* theta-TaN in P-6m2: rev-vdW-DF2 electronic density of states near the Fermi level (within about 0.4 eV) 0.058 states/eV per atom
* monoclinic Ga$_5$As$_2$Sb$_3$ in Cm, V$_{Ga}$ (q = 0) (site 3 of 5), 30-atom cell, μ$_i$ = μ$_i$(pure element): DFT-r2SCAN (remark: doubtful) energy of formation 2.86 eV
* ZrTiSn in P4/nmm, (101) surface, 10.6 Å film: DFT-r2SCAN mean NN distance 2.781 Å, distance between the top and bottom atomic planes of the slab 9.085 Å, separation of the closest pair of atoms 2.666 Å
* A15 niobium stannide in Pm$\bar{3}$n, La$_{Nb}$, 1-in-24 replacement: DFT-PBEsol substitutional energy 1.76 eV
* tetragonal RhSrPF in P4/nmm, S$_{P}$, 1-in-8 replacement: vdW-DF3-opt1 (remark: doubtful: it includes the strain energy of another functional's geometry) substitutional energy -0.14 eV
* rhombohedral RhKTe$_2$(11$\bar{2}$0) in R3m, film thickness 4.1 Å: DFT-HSE06 work function 3.92 eV
* hexagonal Sn$_3$Zr$_5$P in P6$_3$/mcm, Bi$_{P}$, 1-in-4 replacement: SG4 (remark: doubtful: it includes the strain energy of another functional's geometry) substitutional energy 3.39 eV
* monoclinic Sr$_2$BaTe$_3$ in C2/c: GAM (remark: doubtful) m$_e$* 0.41 m_e